α-cristobalite SiO2(101) with 4.9 single silanols per nm², band of the bend of OH bonded to Sn (mixed with the bend of OH bonded to Si; one mode per cell) at the reacting site after the step Sn-O-H* + HfCl4 → Sn-O-HfCl3* + HCl (earlier: SnCl4 binds at O-H and loses Cl as HCl, then H2O replaces the grafted group's Cl with OH, releasing HCl (three times)), 1.6 nm² cell | PBEsol (remark: not checked against measurements; the product may have lower forms; rough, from few k-points) | in-plane infrared intensity I_x + I_y per cell: 200 km/mol